Computed values

formula	symmetry	system	functional	result
USbAs	P4/nmm	-	WC	DOS within ~0.2 eV of EF 2.286 states/eV per atom; spin polarisation near the Fermi level 78.93 %; highest spin moment of any atom 1.370 Bohr magnetons
infinite-layer CuO2Sr	-	-1.5% uniaxial strain along [001]	optB88-vdW	DOS within ~0.2 eV of EF 0.176 states/eV per atom; average Fermi velocity 6.851 10⁵ m/s
AlIn2GaP3Sb	Pm	+1.6% biaxial strain in the (001) plane, other dimensions held	DFT-HSE06	theoretical minimum vertical band gap 1.014 eV; E(ε) − E(0) 6.591 meV atom⁻¹; avg. in-plane stress (+ = tension) 2.544 GPa
C6H3Cl3	C2/c	-0.8% biaxial strain in the (001) plane	PBEsol+D3(BJ)	electron effective mass m* 5.32 m_0